Crystal; Method; Remark; Refractive index (1550 nm)
amorphous arsenic-antimony-selenium (9 at.% As, 59 at.% Sb and 32 at.% Se); r²SCAN with HSE06's shift; a learned potential made the glass; 5.028
amorphous germanium-sulfur (31 at.% Ge and 69 at.% S); r²SCAN with HSE06's shift; a learned potential made the glass; 2.045
amorphous Ge26Sn10Se64; r²SCAN with HSE06's shift; a learned potential made the glass; 2.662
amorphous As31Se40Te29; r²SCAN with HSE06's shift; a learned potential made the glass; 3.425
amorphous germanium-tellurium-sulfur (31 at.% Ge, 15 at.% Te and 54 at.% S); r²SCAN with HSE06's shift; a learned potential made the glass; 2.364
amorphous Ge13Te55Se32; r²SCAN with HSE06's shift; a learned potential made the glass; 3.924
amorphous germanium-tellurium-selenium (38 at.% Ge, 35 at.% Te and 27 at.% Se); r²SCAN with HSE06's shift; a learned potential made the glass; 3.566
amorphous Ge28Si20Te30Se22; r²SCAN with HSE06's shift; a learned potential made the glass; 3.397
amorphous germanium-tellurium-sulfur (14 at.% Ge, 64 at.% Te and 22 at.% S); r²SCAN with HSE06's shift; a learned potential made the glass; 3.866
amorphous germanium-arsenic-selenium-sulfur (21 at.% Ge, 21 at.% As, 49 at.% Se and 9 at.% S); r²SCAN with HSE06's shift; a learned potential made the glass; 2.648
amorphous silicon-antimony-tellurium (41 at.% Si, 15 at.% Sb and 44 at.% Te); r²SCAN with HSE06's shift; a learned potential made the glass; 3.841
amorphous gallium-arsenic-antimony-selenium (7 at.% Ga, 16 at.% As, 18 at.% Sb and 59 at.% Se); r²SCAN with HSE06's shift; a learned potential made the glass; 2.970
amorphous germanium-silicon-selenium (50 at.% Ge, 13 at.% Si and 37 at.% Se); r²SCAN with HSE06's shift; a learned potential made the glass; 3.789
amorphous germanium-tellurium-selenium (35 at.% Ge, 27 at.% Te and 38 at.% Se); r²SCAN with HSE06's shift; a learned potential made the glass; 3.276
amorphous germanium-selenium (39 at.% Ge and 61 at.% Se); r²SCAN with HSE06's shift; a learned potential made the glass; 2.813
amorphous germanium-antimony-selenium (28 at.% Ge, 12 at.% Sb and 60 at.% Se); r²SCAN with HSE06's shift; a learned potential made the glass; 2.924
amorphous germanium-tellurium-selenium (22 at.% Ge, 66 at.% Te and 12 at.% Se); r²SCAN with HSE06's shift; a learned potential made the glass; 4.121
amorphous AsSbSe3; r²SCAN with HSE06's shift; a learned potential made the glass; 3.059
amorphous indium-silicon-tellurium-selenium (14 at.% In, 18 at.% Si, 49 at.% Te and 19 at.% Se); r²SCAN with HSE06's shift; a learned potential made the glass; 3.043
amorphous silver-selenium (9 at.% Ag and 91 at.% Se); r²SCAN with HSE06's shift; a learned potential made the glass; 3.130
amorphous germanium-tellurium-selenium (16 at.% Ge, 68 at.% Te and 16 at.% Se); r²SCAN with HSE06's shift; a learned potential made the glass; 4.230
amorphous Ge50S21Se16Te13; r²SCAN with HSE06's shift; a learned potential made the glass; 3.880
amorphous Ge34As30Te36; r²SCAN with HSE06's shift; a learned potential made the glass; 4.349
amorphous germanium-tellurium-sulfur (7 at.% Ge, 78 at.% Te and 15 at.% S); r²SCAN with HSE06's shift; a learned potential made the glass; 4.362